Calculated properties

the Σ5 (430)/(100)[001] asymmetric tilt grain boundary in diamond-cubic C was studied in r2SCAN, where its shortest C-C distance equals 1.48 Å.